Computed values

Within HSE06-D3(BJ)//r²SCAN+rVV10, the reaction O-H* + MoO2Cl2 → O-MoO2Cl* + HCl at a full inhibitor layer of tris(dimethylamino)(methyl)silane (bound by SiMe(NMe2)3 + H* → SiC5H15N2* + C2H7N; 1.4 per nm²) on amorphous SiO2 with 4.1 OH per nm² (1.45 nm² cell) (remark: not checked against measurements; one patch of a glass that a learned potential made; the slab has a lower form) is found to have a transition-state energy (relative to the separated reactants) of -0.01 eV, an activation barrier (from the adsorbed state) of 0.70 eV, a reaction energy (from the separated reactants to the adsorbed products) of -0.09 eV and a reaction energy (from the separated reactants to the separated products) of -0.10 eV.